Task: estimate the r2SCAN result for the (101) surface of Zr4NiGa (space group P4/mcc) (6.1 Å film).
Answer: work function 3.6 eV

Task: estimate the HSE06 result for a (10$\bar{1}$0)-cut slab of Ni-In-Ga compound Ni$_{2}$InGa$_{2}$ (about 11 Å thick (on the ordered crystal's own axes), with Al for the outermost Ga) (remark: doubtful).
Answer: work function 4.7 eV

Q: What does r2SCAN give for a (10$\bar{1}$0)-cut slab of Pd-Ga-Al compound Pd$_{2}$Ga$_{2}$Al (about 11 Å thick (on the ordered crystal's own axes), with Zn for the outermost Ga)?
A: The work function is 4.4 eV.

Q: What does PBEsol give for a (100)-oriented surface of yttrium cobalt germanide YCoGe$_{2}$ (space group Cmcm) (10.2 Å film)?
A: The work function is 4.2 eV.